Computed values

gaseous InMe2F, name: fluorodimethylindium / ωB97X-D3(BJ) / zero-point energy 1.991 eV
TaC (Fm-3m), F interstitial migration, at rest F takes a site of C and pushes that atom out, under 1 bar each of HF and H2, as if the solution stayed dilute and no compound formed / RPBE + harmonic transition-state theory on rescaled r2SCAN geometries and vibrations (remark: not checked against measurements; one saddle of the network is mostly a move of host atoms, with an assumed prefactor) / log10 P (permeability in atoms/m/s, T = 100 °C) -76.3 / log10 P (permeability in atoms/m/s, T = 400 °C) -34.5 / log10 P (permeability in atoms/m/s, T = 800 °C) -15.1